OH⁻-induced Ge–Ge cleavage of Ge(GeH₃)(OH)₂-GeH₃ in water (cluster model for Ge), associative attack at 1 molar etchant, with 3 more water molecules included explicitly by ωB97M-V/SMD//B3LYP-D4 (remark: this method missed its lab check) -> Gibbs free energy of the product complex relative to the separated reactants at 25 °C -0.6 kJ mol⁻¹